Computed values

[optB88-vdW] GeBi3SbS7 (P3m1) (remark: doubtful: it includes the strain energy of another functional's geometry): energy of formation = -0.5 eV per atom
[PET-OMAD-S (machine-learned potential)] stannite HgCu₂SiTe₄ (#121): energy of formation = -0.1 eV per atom
[PBEsol] TiKOSe (#25): energy of formation = -1.6 eV per atom
[PBE] Mn₃Mo₅Zr₄ (#194): energy of formation = -0.1 eV per atom